Simulation summary

vacancy-ordered double perovskite Rb2PtBr6 (space group Fm-3m) | r2SCAN+rVV10 | 4p orbital population per Rb atom (occupied states) 6.0 | occupied Rb 4p band center relative to the valence band maximum -9.20 eV | 5d orbital population per Pt atom (occupied states) 8.3 | occupied Pt 5d band center relative to the valence band maximum -3.34 eV | 4p orbital population per Br atom (occupied states) 5.4 | occupied Br 4p band center relative to the valence band maximum -1.58 eV
FeIr3 (space group P63/mmc) | DFT (r2SCAN) | 3d orbital population per Fe atom (occupied states) 6.5 | band center ε_3d − EF of occupied Fe states -3.51 eV | 5d orbital population per Ir atom (occupied states) 7.9 | band center ε_5d − EF of occupied Ir states -3.67 eV
UCrB4 (space group Pbam) | DFT (r2SCAN) | 2p orbital population per B atom (occupied states) 2.3 | band center ε_2p − EF of occupied B states -4.56 eV
Zr6ZnIn (space group Pm-3, No. 200) | DFT (r2SCAN) | 5p orbital population per In atom (occupied states) 2.5 | band center ε_5p − EF of occupied In states -2.39 eV
Cs3TlSb2 (space group Ibam) | r2SCAN+rVV10 | 5p orbital population per Cs atom (occupied states) 6.0 | occupied Cs 5p band center relative to the valence band maximum -9.63 eV | 6s orbital population per Tl atom (occupied states) 1.4 | occupied Tl 6s band center relative to the valence band maximum -6.02 eV | 6p orbital population per Tl atom (occupied states) 1.9 | 5s orbital population per Sb atom (occupied states) 1.7
Zr4CuSnC2 (space group P-6m2) | DFT (r2SCAN) | 4d orbital population per Zr atom (occupied states) 3.0 | band center ε_4d − EF of occupied Zr states -2.63 eV | 3d orbital population per Cu atom (occupied states) 9.7 | band center ε_3d − EF of occupied Cu states -3.33 eV | 5s orbital population per Sn atom (occupied states) 1.4 | band center ε_5s − EF of occupied Sn states -7.57 eV
C18H32N8O6PtS4 (space group P-1, No. 2) | r2SCAN+rVV10 | 2p orbital population per N atom (occupied states) 3.5 | occupied N 2p band center relative to the valence band maximum -5.65 eV | 1s orbital population per H atom (occupied states) 0.6 | occupied H 1s band center relative to the valence band maximum -5.93 eV | 5d orbital population per Pt atom (occupied states) 8.8 | occupied Pt 5d band center relative to the valence band maximum -2.23 eV
Nb5Ir (space group Cmmm) | DFT (r2SCAN) | 4d orbital population per Nb atom (occupied states) 4.2 | band center ε_4d − EF of occupied Nb states -2.14 eV | 5d orbital population per Ir atom (occupied states) 7.7 | band center ε_5d − EF of occupied Ir states -3.74 eV
LiSrRhF6 (space group P312, No. 149) | DFT (r2SCAN) | 4d orbital population per Rh atom (occupied states) 7.1 | occupied Rh 4d band center relative to the valence band maximum -1.76 eV | 2p orbital population per F atom (occupied states) 5.7 | occupied F 2p band center relative to the valence band maximum -4.16 eV
K2IrBr6 (space group Fm-3m) | r2SCAN+rVV10 | 3p orbital population per K atom (occupied states) 6.0 | band center ε_3p − EF of occupied K states -12.73 eV | 5d orbital population per Ir atom (occupied states) 7.4 | band center ε_5d − EF of occupied Ir states -2.80 eV | 4p orbital population per Br atom (occupied states) 5.4 | band center ε_4p − EF of occupied Br states -2.17 eV
Y2WMnSi2C (space group Cm) | DFT (r2SCAN) | 4d orbital population per Y atom (occupied states) 2.1 | 5d orbital population per W atom (occupied states) 5.1 | band center ε_5d − EF of occupied W states -2.91 eV | 3d orbital population per Mn atom (occupied states) 5.8 | band center ε_3d − EF of occupied Mn states -2.46 eV | 3p orbital population per Si atom (occupied states) 3.0
TlPO3 (space group P-421c, No. 114) | DFT (r2SCAN) | 2p orbital population per O atom (occupied states) 5.0 | occupied O 2p band center relative to the valence band maximum -3.46 eV
CdGaAlS4 (space group I-4, No. 82) | DFT (r2SCAN) | 3p orbital population per S atom (occupied states) 4.8 | occupied S 3p band center relative to the valence band maximum -1.82 eV
Nb3Ga2N (space group P4132) | DFT (r2SCAN) | 2p orbital population per N atom (occupied states) 4.0 | band center ε_2p − EF of occupied N states -5.80 eV
Bi4Ti3O12 (space group C2/m, No. 12) | DFT (r2SCAN) | 2p orbital population per O atom (occupied states) 4.9 | occupied O 2p band center relative to the valence band maximum -2.98 eV
C9H18F3O3STe2 (space group P-1, No. 2) | r2SCAN+rVV10 | 5s orbital population per Te atom (occupied states) 1.8 | occupied Te 5s band center relative to the valence band maximum -10.63 eV | 5p orbital population per Te atom (occupied states) 3.5 | occupied Te 5p band center relative to the valence band maximum -2.42 eV | 3p orbital population per S atom (occupied states) 1.4 | occupied S 3p band center relative to the valence band maximum -7.00 eV